Simulation summary

With HSE06, we obtain for WO3 [Ima2] a scattering efficiency of the strongest Raman line above 50 cm⁻¹ in HSE06 of 987.2 10⁻⁹ per cm and steradian, a scattering efficiency of all the Raman lines above 50 cm⁻¹, longitudinal ones aside, in HSE06 of 3699.0 10⁻⁹ per cm and steradian, a share of the strongest Raman line in the spectrum's area, in HSE06 of 27 % and a highest vibration at Γ, without the longitudinal shift, in HSE06 of 818 cm⁻¹.